BiHgLi2 (F-43m) was studied in r2SCAN+rVV10, where its plasma frequency along a equals 4.66 eV, its plasma frequency along b equals 4.66 eV, its plasma frequency along c equals 4.66 eV and its highest plasma frequency of any direction equals 4.66 eV.